With rev-vdW-DF2, we obtain for CCHCCHC on the (111) surface of nickel a shortest bond from adsorbate C to surface Ni of 1.83 Å, a longest C-C bond length within the adsorbate of 1.45 Å and a C-H bond length within the adsorbate of 1.10 Å.